DFT results

bare tetragonal SrTiO3(001), SrO-ended, ordered monolayer of the alcohol C12H26O (R-OH → RO* + H*, R = dodecyl, H* on a surface anion); BEEF-vdW on rev-vdW-DF2 geometries (remark: not checked against measurements; a small difference, which magnifies errors); grafting energy per additional molecule between grafting densities of 3.30 and 4.95 nm⁻² (negative = favourable) -1.5 eV
clean (100) facet of MgO, ordered monolayer of the alcohol C18H38O (R-OH → RO* + H*, R = octadecyl, H* on a surface anion); rev-vdW-DF2 (remark: not checked against measurements; a small difference, which magnifies errors; at one density or more, protons moved, so the layer isn't quite the equation's product); grafting energy per additional molecule between grafting densities of 3.25 and 3.79 nm⁻² (negative = favourable) -1.8 eV; grafting energy per additional molecule between grafting densities of 3.79 and 4.55 nm⁻² (negative = favourable) -3.0 eV
bare WC(0001), ending in W, ordered monolayer of the thiol C6H6S (R-SH → RS* + ½ H2, R = phenyl); rev-vdW-DF2 (remark: not checked against measurements; a small difference, which magnifies errors; at one density or more, a ring has leant over, and binds through its carbons); grafting energy per additional molecule between grafting densities of 3.42 and 3.90 nm⁻² (negative = favourable) -3.1 eV; grafting energy per additional molecule between grafting densities of 3.90 and 4.55 nm⁻² (negative = favourable) -1.1 eV
bare TiN(100), ordered monolayer of the sulfonic acid C8H18O3S (R-SO3H → RSO3* + ½ H2, R = octyl); r²SCAN+rVV10 on rev-vdW-DF2 geometries (remark: not checked against measurements; a small difference, which magnifies errors); grafting energy per additional molecule between grafting densities of 3.20 and 3.74 nm⁻² (negative = favourable) -3.2 eV; grafting energy per additional molecule between grafting densities of 3.74 and 4.48 nm⁻² (negative = favourable) -3.7 eV